Calculations on (cyclopentadienyl)tris(dimethylamido)hafnium adsorbed on a full inhibitor layer of 3-hexyne (bound by hexyne → C6H9* + ½ H2; 3.4 per nm²), less one molecule per cell, on clean W(110) surface (slab cell with a surface area of 1.48 nm²) with transition-state theory on rev-vdW-DF2//r²SCAN+rVV10 (remark: not checked against measurements; with estimated vibrations) yield a log10 k_des (k_des in s⁻¹) for desorption of the intact molecule at 150 °C of 10.7.

Calculations on the gas-phase oxygen transfer Ru(tmm)(CO)2 + N2O → RuO(tmm)(CO)2 + N2 (tmm: trimethylenemethane) with ωB97X-D3(BJ) yield a S(TS) − S(separated reactants) at 298 K and 1 bar on the triplet path of -134.6 J/(mol K) and a zero-point vibrational energy (ZPVE) contribution to the enthalpy of activation from the isolated reactants on the triplet surface of -7.1 kJ mol⁻¹.

With PBE0-D3(BJ)//ωB97X-D3(BJ), we obtain for the gas-phase ligand exchange Ir(acac)(CO)2 + AlCl3 → IrCl(CO)2 + Al(acac)Cl2 (acac: acetylacetonate) (remark: not checked against measurements) a ΔH of reaction at 298 K of -53.8 kJ mol⁻¹.

With rev-vdW-DF2, we obtain for the elementary step MoF* + H* → Mo* + HF* on Mo5Si3(110) with Si termination (remark: this method puts whole depositions too far uphill) a reaction energy for separately adsorbed reactants and products of 2.32 eV.